First-principles data

Q: What does HSE06 on r²SCAN geometries give for an O atom (bonded to 2 In and 1 Ga; 3.64 Å from the defect) at an O vacancy holding two H (charge 0; as two H on metals; the missing O was bonded to 2 In and 2 Ga; nearest metals Ga at 1.8 Å, In at 2.3 Å, Ga at 2.5 Å, In at 2.6 Å and Ga at 3.5 Å) in In-Ga-O in the amorphous phase (In:Ga at. ratio 3:1) (remark: such values missed their lab check; a learned potential made the glass)?
A: The nuclear quadrupole coupling constant C_Q of ¹⁷O is 5.59 MHz.

Q: What does DFT (PBEsol) give for the band of the Si-O stretch of OH bonded to Si (mixed with the bend of OH bonded to Si; motion of the slab's own bonds; the higher in wavenumber of 2 such; 3 modes per cell) at the reacting site after the step O-H* + HfCp2Me2 → O-Hf(C5H5)2Me* + CH4 on (101)-oriented alpha-cristobalite SiO<sub>2</sub> with 4.9 Q3 Si-OH surface sites per nm² (computational cell 1.6 nm² in area) (remark: not checked against measurements; the product may have lower forms)?
A: The out-of-plane IR intensity per cell is 12 km/mol.

Q: What does RPBE on r²SCAN+rVV10 geometries give for one Sr atom on suspended single-layer 1T-SnS<sub>2</sub> with a closest-spaced pair of V_S, one per face (remark: the same calculation in r2SCAN+rVV10 missed its lab check; may not be converged)?
A: The transition-state energy for passing through the sheet, relative to an adatom on the pristine sheet is 1.22 eV.

Q: What does rev-vdW-DF2 give for the transition state for diffusion of N into the Si/Ti-terminated C54-TiSi2(131) surface (axes a < b < c, the most weakly bound atom of an adsorbed layer of 5.4 N atoms/nm² (4 per cell), with the others left on the surface, between its most stable site up to 2.15 Å deep and that 2.15 to 4.3 Å deep)?
A: The maximum displacement of a substrate atom due to all N atoms in the supercell is 0.94 Å and the energy cost of the host-lattice distortion caused by all N atoms in the cell together is 3.21 eV.